Computed values

With HSE, we obtain for KNaYb<sub>2</sub>Se<sub>4</sub> (No. 164) (superlattice with a 2 + 2 repeat) a volume of 26.6 Å³/atom.
With PET-OMat-S (machine-learned potential), we obtain for IrRhSi<sub>2</sub> (No. 31) (superlattice with a 2 + 2 repeat) a volume of 14.2 Å³/atom.
Calculations on ErVS4 (I41/amd) with r²SCAN yield a volume of 23.8 Å³/atom.
Calculations on Co<sub>2</sub>PtGa<sub>3</sub> (No. 123) with SevenNet-0 (machine-learned potential) (remark: doubtful: it relaxed to a cell whose proportions differ from the given one's by over 8%) yield a volume of 13.1 Å³/atom.